crystal; case; method; remark; hole capture cross section by direct multiphonon emission at 300 K for the defect in charge state -2 [cm²]
anatase (O2Ti); titanium monovacancy (V_Ti), overall spin moment 1 μB when the defect charge is -1, 0 μB when it is -2, metastable arrangement when it is -2; r2SCAN + one-dimensional multiphonon theory with HSE06 coupling; "one charge is never the lowest (negative U); the host also self-traps holes; from an extrapolated curve; other routes probably dominate; such values missed their lab check badly, and real capture can be far faster"; 5.1e-15